rhombohedral Bi [R-3m], no spin by r²SCAN+rVV10 => calculated density 9.77 g/cm3, cohesive energy E_c 2.55 eV/atom, electronic density of states at the Fermi level N(E_F) 0.075 per eV per atom; vs measured: Bi (R-3m): cohesive energy 207.1 kJ/mol (enthalpy of atomization at 298 K); Bi (trigonal, R-3m): density 9.75 g/cm³ (298 K)
Ba4Ge2O [P2_1/m] by r²SCAN+rVV10 => elongation ratio of the Wulff shape 1.169, flatness of the minimum-surface-energy crystal shape 1.39, Wulff area fraction of the main facet family 19 %, mean surface energy of the equilibrium morphology 0.49 J/m², formation energy E_f of 5 nm NPs -1.074 eV/atom, degree of sphericity of the equilibrium crystal habit 0.93
Nb9VO25 [I-4] by r²SCAN+rVV10 => calculated bandgap energy 2.56 eV
MoO(PO4) [P4/n] by r²SCAN+U => bulk modulus 54 GPa
Y4Zr3O12 [P-1] by an optimally tuned hybrid with spin-orbit coupling => calculated bandgap energy 6.51 eV
MnPt2 [I4_1/amd], (116) surface by r2SCAN => γ_surf 1.76 J/m²
Ba(OH)2·3H2O [Pnma] by r2SCAN => calculated density 2.95 g/cm3, energy above the convex hull of competing phases -11 meV/atom, cohesive energy E_c 3.88 eV/atom
Li2Mn3O7 [P-1] by r²SCAN+U => bulk modulus 99 GPa
O3-NaFeO2 by r²SCAN+U => calculated density 4.33 g/cm3, energy above the convex hull of competing phases -53 meV/atom; vs measured: NaFeO2 (phase not stated): density 4.05 g/cm³
Mg3Ag2 [I4/mmm] by r²SCAN+rVV10 => elongation ratio of the Wulff shape 1, flatness of the minimum-surface-energy crystal shape 1.18, Wulff area fraction of the main facet family 36 %, mean surface energy of the equilibrium morphology 1.04 J/m², formation energy E_f of 5 nm NPs -0.006 eV/atom, degree of sphericity of the equilibrium crystal habit 0.95
Au9Zn4 [I4/m] by r2SCAN => cell volume per atom 16.4 Å³ per atom
Ni8GeSi7 [P-1], (01-1) surface, spin polarization neglected by r2SCAN => workfunction 4.67 eV
full-Heusler Co2MnGa, (110) surface, slab: large by r2SCAN => N adsorption energy (r2SCAN) -1.14 eV, O adsorption energy (r2SCAN) -0.92 eV, nitrogen adsorption energy minus oxygen adsorption energy with the r2SCAN meta-GGA functional -0.225 eV
CdBiSb [P1] by HSE06 with spin-orbit coupling => HSE06 energy gap without minus with spin-orbit interaction 0.00 eV
MgFeTi(PO4)3 [R3c], ion: H, by: interstitial, directions: 3 by a search for hops corrected in HSE06 (with a learned potential, which alone relaxed some or all structures) => 3D migration barrier of interstitial H (HSE06) 0.811 eV
D019 Co3Pt [P6_3/mmc] by r2SCAN => total magnetic moment per atom 1.51 μ_B/atom
Ta3V3C [Fd-3m] by r2SCAN => calculated density 11.79 g/cm3, energy above the convex hull of competing phases 21 meV/atom, cohesive energy E_c 6.85 eV/atom, electronic density of states at the Fermi level N(E_F) 0.85 per eV per atom
HgWO4 [C2/c] by HSE06 => calculated bandgap energy 3.64 eV
Ba3CoO5 [I4/mcm] by r²SCAN+U => calculated minimum direct band gap 0.98 eV
Mg4RhAg3 [Im-3m] by r2SCAN => shear elastic modulus 26 GPa, tensile modulus 71 GPa
ThZr15O32 [P1] by PBE0 => calculated bandgap energy 6.15 eV
Zr4MoC5 [R-3m] by r2SCAN => surface energy γ of the lowest-energy face in its most stable termination 1.46 J/m², work function Φ for the most stable facet and termination 3.80 eV
Cu16InAl15Se16S16 [C2], (201) surface by r2SCAN => γ_surf 0.53 J/m²
TiNb3O6 [R-3], neutral O vacancy by HSE06 => vacancy-induced Δμ_tot 0.00 μB